Simulation summary

## 4H-SiC, indium substitutional on silicon, 4H polytype, charge 0, spin 1/2, on the hexagonal site of Si, about C1 symmetry, nucleus: C with 4 Si at 1.88 to 1.89 Å, 6.39 Å from the atom with the most spin
DD-PBE0 on HSE06 geometries results
¹³C Fermi contact term a: 6.76 MHz
dipolar ¹³C hyperfine coupling constant T (A∥ = a_iso + 2T): 8.81 MHz
integrated spin magnetization in the atom's Voronoi volume: 0.077 electrons

## cubic diamond (C), substitutional nickel, charge +1, spin 1/2, about C2v symmetry, nucleus: C with 3 C at 1.51 to 1.52 Å and 1 Ni at 1.78 Å, 1.78 Å from the atom with the most spin, mean of 2 alike
DD-PBE0 on HSE06 geometries results
¹³C Fermi contact term a: -6.43 MHz
dipolar ¹³C hyperfine coupling constant T (A∥ = a_iso + 2T): -1.19 MHz
integrated spin magnetization in the atom's Voronoi volume: -0.006 electrons